Task: estimate the LC-ωPBE-D3(BJ)/SMD//B3LYP-D4 result for the rupture of the Si–N linkage of Si(OH)3–NHSi(OH)3 (a molecular model of silicon nitride) on reaction with the F⁻ ion in water (1 M etchant, 3 more waters treated explicitly, associative channel) (remark: this method missed its lab check).
Answer: Gibbs energy of the reactant complex relative to the separated reactants (25 °C) 14.4 kJ/mol, Gibbs energy of the first transition state relative to the separated reactants (Si-F forms, 25 °C) 42.2 kJ/mol, Gibbs energy of the first intermediate relative to the separated reactants (adduct, 25 °C) 28.9 kJ/mol, Gibbs energy of the second transition state relative to the separated reactants (H transfer, 25 °C) 56.0 kJ/mol, Gibbs energy of the second intermediate relative to the separated reactants (adduct, 25 °C) 17.0 kJ/mol and Gibbs energy of the third transition state relative to the separated reactants (Si-N breaks and H transfer, 25 °C) 39.7 kJ/mol

Q: What does PBE0-D3(BJ)/SMD//B3LYP-D4 give for the cleavage of the V–O bond by H3PO4 in water for the VO(OH)2-OVO(OH)2 cluster model of V2O5 (3 additional explicit water molecules, 1 M etchant, pathway in which the metal first binds the incoming group) (remark: this method missed its lab check; includes the metal's uptake of water; the metal may hold too few waters; forms with a further bridge, which can be much lower, were left out)?
A: The Gibbs energy of the reactant complex relative to the separated reactants (25 °C) is 16.8 kJ/mol, the Gibbs energy of the first transition state relative to the separated reactants (V-O forms, 25 °C) is 41.0 kJ/mol, the Gibbs energy of the first intermediate relative to the separated reactants (with the bond whole and a new group other than water on the metal, 25 °C) is -11.1 kJ/mol, the Gibbs energy of the second intermediate relative to the separated reactants (with the bond whole and a new group other than water on the metal, 25 °C) is 36.3 kJ/mol, the Gibbs energy of the third transition state relative to the separated reactants (V-O breaks, 25 °C) is 46.3 kJ/mol and the Gibbs energy of the product complex relative to the separated reactants (25 °C) is 17.7 kJ/mol.

Task: estimate the ωB97M-V/C-PCM//B3LYP-D4 result for the attack of HF2⁻, accompanied by NH4⁺, that cleaves the Si–O bond of Si(OH)F2-OSiH3 (a molecular model of SiO2) in water (associative route in 1 M pre-associated etchant with 3 extra explicit solvent waters) (remark: this method missed its lab check).
Answer: Gibbs energy of the reactant complex relative to the separated reactants (25 °C) 20.2 kJ/mol, Gibbs energy of the first transition state relative to the separated reactants (Si-F forms, 25 °C) 27.8 kJ/mol, Gibbs energy of the first intermediate relative to the separated reactants (adduct, 25 °C) -5.1 kJ/mol, Gibbs energy of the second transition state relative to the separated reactants (Si-F forms and 3 H transfers, 25 °C) 36.9 kJ/mol, Gibbs energy of the second intermediate relative to the separated reactants (adduct, 25 °C) -17.0 kJ/mol and Gibbs energy of the third intermediate relative to the separated reactants (adduct, 25 °C) 22.9 kJ/mol

Task: estimate the r²SCAN-D4/SMD//B3LYP-D4 result for Si-N bond breaking by H2O (HF-assisted, aqueous, Si3N4 cluster model SiF3-NHSiH3) (1 M etchant, 3 more waters treated explicitly, associative channel) (remark: this method missed its lab check).
Answer: Gibbs energy of the reactant complex relative to the separated reactants (25 °C) 26.9 kJ/mol, Gibbs energy of the first intermediate relative to the separated reactants (adduct, 25 °C) 15.3 kJ/mol, Gibbs energy of the second transition state relative to the separated reactants (4 H transfers, 25 °C) 10.7 kJ/mol, Gibbs energy of the second intermediate relative to the separated reactants (adduct, 25 °C) -13.4 kJ/mol and Gibbs energy of the product complex relative to the separated reactants (25 °C) -44.3 kJ/mol

Q: What does PBE0-D3(BJ)/SMD//B3LYP-D4 give for the aqueous cleavage of the B-O bond of B(OH)2-OSi(OH)3 (a cluster model of borosilicate glass) by NH3 (3 further explicit waters, etchant at 1 mol/L, associative path) (remark: this method missed its lab check)?
A: The Gibbs energy of the reactant complex relative to the separated reactants (25 °C) is 13.8 kJ/mol, the Gibbs energy of the first transition state relative to the separated reactants (B-N forms, 25 °C) is 40.5 kJ/mol, the Gibbs energy of the first intermediate relative to the separated reactants (adduct, 25 °C) is 3.5 kJ/mol, the Gibbs energy of the second transition state relative to the separated reactants (3 H transfers, 25 °C) is 76.2 kJ/mol, the Gibbs energy of the second intermediate relative to the separated reactants (adduct, 25 °C) is 77.5 kJ/mol and the Gibbs energy of the third transition state relative to the separated reactants (B-O breaks, 25 °C) is 90.9 kJ/mol.

Task: estimate the DLPNO-CCSD(T)/CBS//B3LYP-D4 plus ωB97M-V/SMD solvation result for Si-Si bond cleavage in SiH(OH)2-SiH3 (a cluster model of silicon) by OH⁻ in aqueous solution (1 M etchant, 3 more waters treated explicitly, associative channel) (remark: this method missed its lab check).
Answer: Gibbs energy of the reactant complex relative to the separated reactants (25 °C) -9.0 kJ/mol, Gibbs energy of the first transition state relative to the separated reactants (Si-O forms and H transfer, 25 °C) 34.2 kJ/mol, Gibbs energy of the first intermediate relative to the separated reactants (adduct, 25 °C) 5.7 kJ/mol, Gibbs energy of the second transition state relative to the separated reactants (Si-Si breaks, 25 °C) 15.9 kJ/mol, Gibbs energy of the second intermediate relative to the separated reactants (with the bond broken and a new group on the center, 25 °C) -21.5 kJ/mol and Gibbs energy of the third transition state relative to the separated reactants (H transfer, 25 °C) -13.8 kJ/mol

Q: What does LC-ωPBE-D3(BJ)/SMD//B3LYP-D4 give for Si–N bond rupture upon H2SO4 attack on the silicon nitride model compound SiF3-N(SiH3)2 in aqueous media (associative route in 1 M pre-associated etchant with 3 extra explicit solvent waters) (remark: this method missed its lab check)?
A: The Gibbs energy of the reactant complex relative to the separated reactants (25 °C) is 34.0 kJ/mol, the Gibbs energy of the first intermediate relative to the separated reactants (adduct, 25 °C) is 34.5 kJ/mol, the Gibbs energy of the second transition state relative to the separated reactants (H transfer, 25 °C) is 44.8 kJ/mol, the Gibbs energy of the second intermediate relative to the separated reactants (adduct, 25 °C) is 34.0 kJ/mol, the Gibbs energy of the third intermediate relative to the separated reactants (adduct, 25 °C) is 20.3 kJ/mol and the Gibbs energy of the fourth transition state relative to the separated reactants (Si-O forms and H transfer, 25 °C) is 42.4 kJ/mol.

Task: estimate the LC-ωPBE-D3(BJ)/SMD//B3LYP-D4 result for the aqueous cleavage of the Si-N bond of Si(NH2)2F-NHSiH3 (a cluster model of silicon nitride) by acetic acid (1 M etchant, 3 more waters treated explicitly, associative channel) (remark: this method missed its lab check).
Answer: Gibbs energy of the reactant complex relative to the separated reactants (25 °C) 22.6 kJ/mol, Gibbs energy of the first transition state relative to the separated reactants (Si-O forms, 25 °C) 29.7 kJ/mol, Gibbs energy of the first intermediate relative to the separated reactants (adduct, 25 °C) -0.2 kJ/mol, Gibbs energy of the second intermediate relative to the separated reactants (adduct, 25 °C) -24.2 kJ/mol, Gibbs energy of the third transition state relative to the separated reactants (2 H transfers, 25 °C) -14.2 kJ/mol and Gibbs energy of the third intermediate relative to the separated reactants (adduct, 25 °C) -36.5 kJ/mol

Task: estimate the PBE0-D3(BJ)/SMD//B3LYP-D4 result for F⁻-mediated Si–Si scission of SiH2(OH)-Si(SiH3)(GeH3)2 (a cluster representing SiGe) in aqueous medium (1 M etchant, 3 more waters treated explicitly, associative channel) (remark: this method missed its lab check).
Answer: Gibbs energy of the reactant complex relative to the separated reactants (25 °C) 19.1 kJ/mol, Gibbs energy of the first transition state relative to the separated reactants (Si-F forms, 25 °C) 51.1 kJ/mol, Gibbs energy of the first intermediate relative to the separated reactants (adduct, 25 °C) 38.1 kJ/mol, Gibbs energy of the second transition state relative to the separated reactants (Si-Si breaks, 25 °C) 54.8 kJ/mol, Gibbs energy of the second intermediate relative to the separated reactants (with the bond broken and a new group on the center, 25 °C) 23.5 kJ/mol and Gibbs energy of the third transition state relative to the separated reactants (H transfer, 25 °C) 28.4 kJ/mol

Task: estimate the ωB97M-V/C-PCM//B3LYP-D4 result for the attack of HF2⁻ on Si(OH)3-OGa(OH)2(H2O) (a cluster representing gallium silicate) that breaks the Si–O bond in water (1 M etchant, 3 more waters treated explicitly, associative channel) (remark: this method missed its lab check; includes the metal's uptake of water; the metal may hold too few waters; forms with a further bridge, which can be much lower, were left out).
Answer: Gibbs energy of the reactant complex relative to the separated reactants (25 °C) -8.9 kJ/mol, Gibbs energy of the first intermediate relative to the separated reactants (adduct, 25 °C) 24.5 kJ/mol, Gibbs energy of the second transition state relative to the separated reactants (2 H transfers, 25 °C) 27.5 kJ/mol, Gibbs energy of the second intermediate relative to the separated reactants (adduct, 25 °C) 1.6 kJ/mol, Gibbs energy of the third transition state relative to the separated reactants (Si-O breaks, 25 °C) 9.6 kJ/mol and Gibbs energy of the product complex relative to the separated reactants (25 °C) -19.7 kJ/mol

Task: estimate the ωB97M-V/SMD//B3LYP-D4 result for the aqueous cleavage of the Si-N bond of Si(NHSiH3)2F-NHSiH3 (a cluster model of silicon nitride) by water (helped by NH4⁺) (3 further explicit waters, etchant at 1 mol/L, associative path) (remark: this method missed its lab check).
Answer: Gibbs energy of the reactant complex relative to the separated reactants (25 °C) 30.8 kJ/mol, Gibbs energy of the first transition state relative to the separated reactants (Si-O forms, 25 °C) 56.2 kJ/mol, Gibbs energy of the first intermediate relative to the separated reactants (adduct, 25 °C) 44.2 kJ/mol, Gibbs energy of the second intermediate relative to the separated reactants (adduct, 25 °C) 69.3 kJ/mol, Gibbs energy of the third intermediate relative to the separated reactants (adduct, 25 °C) 70.0 kJ/mol and Gibbs energy of the fourth intermediate relative to the separated reactants (adduct, 25 °C) 17.3 kJ/mol

Task: estimate the LC-ωPBE-D3(BJ)/SMD//B3LYP-D4 result for the aqueous GeH2(GeH3)–H + F⁻ reaction (Ge–H scission, cluster model of germanium) (adduct-free direct pathway, 1 M etchant, 3 added explicit waters) (remark: this method missed its lab check).
Answer: Gibbs energy of the reactant complex relative to the separated reactants (25 °C) 33.1 kJ/mol, Gibbs energy of the transition state relative to the separated reactants (Ge-F forms, Ge-H breaks and H transfer, 25 °C) 180.3 kJ/mol and Gibbs energy of the product complex relative to the separated reactants (25 °C) 61.7 kJ/mol

Task: estimate the LC-ωPBE-D3(BJ)/SMD//B3LYP-D4 result for Ge–Si bond cleavage in GeH(SiH3)(OH)-SiH3 (a cluster model of SiGe) by OH⁻ in aqueous solution (1 M etchant, 3 more waters treated explicitly, associative channel) (remark: this method missed its lab check).
Answer: Gibbs energy of the reactant complex relative to the separated reactants (25 °C) 12.9 kJ/mol, Gibbs energy of the first transition state relative to the separated reactants (Ge-O forms and H transfer, 25 °C) 39.6 kJ/mol, Gibbs energy of the first intermediate relative to the separated reactants (adduct, 25 °C) 38.9 kJ/mol, Gibbs energy of the second transition state relative to the separated reactants (Ge-Si breaks, 25 °C) 95.8 kJ/mol, Gibbs energy of the second intermediate relative to the separated reactants (with the bond broken and a new group on the center, 25 °C) 92.0 kJ/mol and Gibbs energy of the third transition state relative to the separated reactants (H transfer, 25 °C) 96.6 kJ/mol

Q: What does PBE0-D3(BJ)/SMD//B3LYP-D4 give for the aqueous cleavage of the Mo-O bond of MoO2(OH)-OMoO2OH (a cluster model of MoO3) by F⁻ (3 further explicit waters, etchant at 1 mol/L, a path on which the metal first binds the new group) (remark: this method missed its lab check; includes the metal's uptake of water; the metal may hold too few waters; forms with a further bridge, which can be much lower, were left out)?
A: The Gibbs energy of the reactant complex relative to the separated reactants (25 °C) is -44.6 kJ/mol, the Gibbs energy of the first transition state relative to the separated reactants (Mo-F forms and H transfer, 25 °C) is -18.5 kJ/mol, the Gibbs energy of the intermediate relative to the separated reactants (with the bond whole and a new group other than water on the metal, 25 °C) is -35.0 kJ/mol and the Gibbs energy of the product complex relative to the separated reactants (25 °C) is -29.2 kJ/mol.

Q: What does ωB97M-V/SMD//B3LYP-D4 give for the aqueous oxidation of the Si-H bond of Si(OH)-H on an edge of a ten-atom cage cut from silicon and capped with H, as on a (100) face (a cluster model of silicon) by HO2⁻ (1 M etchant, +3 explicit H2O, multi-step oxidation) (remark: this method missed its lab check)?
A: The Gibbs energy of the reactant complex relative to the separated reactants (25 °C) is -12.2 kJ/mol, the Gibbs energy of the first transition state relative to the separated reactants (Si-O forms, 25 °C) is 17.5 kJ/mol, the Gibbs energy of the intermediate relative to the separated reactants (adduct, 25 °C) is -2.3 kJ/mol and the Gibbs energy of the product complex relative to the separated reactants (25 °C) is -451.5 kJ/mol.

Q: What does r²SCAN-D4/SMD//B3LYP-D4 give for the cleavage of the Ge–Si bond by HF in water for the GeH(SiH3)(OH)-SiH3 cluster model of SiGe (1 M etchant, 3 more waters treated explicitly, associative channel) (remark: this method missed its lab check)?
A: The Gibbs energy of the reactant complex relative to the separated reactants (25 °C) is 12.9 kJ/mol, the Gibbs energy of the first transition state relative to the separated reactants (Ge-F forms and 4 H transfers, 25 °C) is 51.2 kJ/mol, the Gibbs energy of the intermediate relative to the separated reactants (adduct, 25 °C) is 10.2 kJ/mol, the Gibbs energy of the second transition state relative to the separated reactants (Ge-Si breaks and 2 H transfers, 25 °C) is 148.8 kJ/mol and the Gibbs energy of the product complex relative to the separated reactants (25 °C) is -3.0 kJ/mol.

Task: estimate the ωB97M-V/C-PCM//B3LYP-D4 result for Si-Si bond cleavage in Si(SiH3)(OH)2-SiH3 (a cluster model of silicon) by OH⁻ in aqueous solution (1 M etchant, 3 more waters treated explicitly, associative channel) (remark: this method missed its lab check).
Answer: Gibbs energy of the reactant complex relative to the separated reactants (25 °C) -16.5 kJ/mol, Gibbs energy of the first transition state relative to the separated reactants (Si-O forms, 25 °C) 28.2 kJ/mol, Gibbs energy of the first intermediate relative to the separated reactants (adduct, 25 °C) 2.2 kJ/mol, Gibbs energy of the second transition state relative to the separated reactants (Si-Si breaks, 25 °C) 3.3 kJ/mol, Gibbs energy of the second intermediate relative to the separated reactants (with the bond broken and a new group on the center, 25 °C) -35.5 kJ/mol and Gibbs energy of the third transition state relative to the separated reactants (H transfer, 25 °C) -25.7 kJ/mol

Q: What does PBE0-D3(BJ)/SMD//B3LYP-D4 give for the aqueous oxidation of the Si-Ge bond of Si(GeH3)(OH)2-GeH3 (a cluster model of SiGe) by H2O2 with HF (3 further explicit waters, etchant at 1 mol/L, its parts already together, multistep oxidation) (remark: this method missed its lab check)?
A: The Gibbs energy of the reactant complex relative to the separated reactants (25 °C) is 5.9 kJ/mol, the Gibbs energy of the first transition state relative to the separated reactants (Si-O forms and 3 H transfers, 25 °C) is 77.9 kJ/mol, the Gibbs energy of the intermediate relative to the separated reactants (adduct, 25 °C) is 56.0 kJ/mol, the Gibbs energy of the second transition state relative to the separated reactants (Ge-O forms, Si-Ge breaks, O-O breaks and H transfer, 25 °C) is 74.8 kJ/mol and the Gibbs energy of the product complex relative to the separated reactants (25 °C) is -447.2 kJ/mol.

Task: estimate the ωB97M-V/C-PCM//B3LYP-D4 result for aqueous Si-N bond rupture in the Si(OSiH3)(NH2)2-NHSiH3 cluster model of Si oxynitride with HF as the etching species (1 M etchant, 3 more waters treated explicitly, associative channel) (remark: this method missed its lab check).
Answer: Gibbs energy of the reactant complex relative to the separated reactants (25 °C) 21.0 kJ/mol, Gibbs energy of the first transition state relative to the separated reactants (Si-F forms, 25 °C) 25.6 kJ/mol, Gibbs energy of the first intermediate relative to the separated reactants (adduct, 25 °C) -33.6 kJ/mol, Gibbs energy of the second transition state relative to the separated reactants (Si-O forms and 2 H transfers, 25 °C) 32.5 kJ/mol, Gibbs energy of the second intermediate relative to the separated reactants (adduct, 25 °C) -52.2 kJ/mol and Gibbs energy of the third intermediate relative to the separated reactants (adduct, 25 °C) -9.8 kJ/mol

Q: What does ωB97M-V/SMD//B3LYP-D4 give for Si–H oxidation in Si(GeH3)(SiH3)(OH)–H (SiGe model cluster) by HO2⁻(aq) (1 M etchant, +3 explicit H2O, multi-step oxidation) (remark: this method missed its lab check)?
A: The Gibbs energy of the reactant complex relative to the separated reactants (25 °C) is -12.3 kJ/mol, the Gibbs energy of the first transition state relative to the separated reactants (Si-O forms, 25 °C) is 16.1 kJ/mol, the Gibbs energy of the intermediate relative to the separated reactants (adduct, 25 °C) is -5.7 kJ/mol, the Gibbs energy of the second transition state relative to the separated reactants (H-O forms, Si-H breaks, O-O breaks and H transfer, 25 °C) is 51.5 kJ/mol and the Gibbs energy of the product complex relative to the separated reactants (25 °C) is -448.3 kJ/mol.

Q: What does PBE0-D3(BJ)/SMD//B3LYP-D4 give for Si–O bond cleavage in Si(OH)3-OSiH3 (a cluster model of SiO2) by H2PO4⁻ in aqueous solution (1 M etchant, 3 more waters treated explicitly, associative channel) (remark: this method missed its lab check)?
A: The Gibbs energy of the reactant complex relative to the separated reactants (25 °C) is -1.6 kJ/mol, the Gibbs energy of the first transition state relative to the separated reactants (Si-O forms, 25 °C) is 34.6 kJ/mol, the Gibbs energy of the first intermediate relative to the separated reactants (adduct, 25 °C) is 33.1 kJ/mol, the Gibbs energy of the second transition state relative to the separated reactants (H transfer, 25 °C) is 57.9 kJ/mol, the Gibbs energy of the second intermediate relative to the separated reactants (adduct, 25 °C) is 60.8 kJ/mol and the Gibbs energy of the product complex relative to the separated reactants (25 °C) is 8.5 kJ/mol.

Q: What does r²SCAN-D4/SMD//B3LYP-D4 give for the aqueous cleavage of the Si-O bond of Si(OPO(OH)2)(OSiH3)2-OSiH3 (a cluster model of SiO2) by OH⁻ (3 further explicit waters, etchant at 1 mol/L, associative path) (remark: this method missed its lab check)?
A: The Gibbs energy of the reactant complex relative to the separated reactants (25 °C) is -84.4 kJ/mol, the Gibbs energy of the first transition state relative to the separated reactants (Si-O forms and H transfer, 25 °C) is -55.0 kJ/mol, the Gibbs energy of the intermediate relative to the separated reactants (adduct, 25 °C) is -60.9 kJ/mol, the Gibbs energy of the second transition state relative to the separated reactants (Si-O breaks and H transfer, 25 °C) is -45.6 kJ/mol and the Gibbs energy of the product complex relative to the separated reactants (25 °C) is -87.0 kJ/mol.

Q: What does LC-ωPBE-D3(BJ)/SMD//B3LYP-D4 give for the aqueous cleavage of the Si-H bond of Si(OSiH3)3-H (a cluster model of silicon's native oxide) by two HF (associative route in 1 M pre-associated etchant with 3 extra explicit solvent waters) (remark: this method missed its lab check)?
A: The Gibbs energy of the reactant complex relative to the separated reactants (25 °C) is 41.9 kJ/mol, the Gibbs energy of the first transition state relative to the separated reactants (Si-F forms and 2 H transfers, 25 °C) is 71.5 kJ/mol, the Gibbs energy of the intermediate relative to the separated reactants (adduct, 25 °C) is 63.6 kJ/mol, the Gibbs energy of the second transition state relative to the separated reactants (Si-H breaks and 2 H transfers, 25 °C) is 94.8 kJ/mol and the Gibbs energy of the product complex relative to the separated reactants (25 °C) is -51.2 kJ/mol.

Q: What does LC-ωPBE-D3(BJ)/SMD//B3LYP-D4 give for the aqueous cleavage of the Zn-O bond of Zn(OH)(H2O)2-OGa(OH)2(H2O) (a cluster model of an oxide of In, Ga, Zn or Sn, such as IGZO or ITO) by water (hydrolytic cleavage in neat water with 3 additional explicit waters) (remark: this method missed its lab check; includes the metal's uptake of water; the metal may hold too few waters; forms with a further bridge, which can be much lower, were left out)?
A: The Gibbs energy of the reactant complex relative to the separated reactants (25 °C) is -5.2 kJ/mol, the Gibbs energy of the transition state relative to the separated reactants (Zn-O breaks, 25 °C) is 30.8 kJ/mol and the Gibbs energy of the product complex relative to the separated reactants (25 °C) is 9.9 kJ/mol.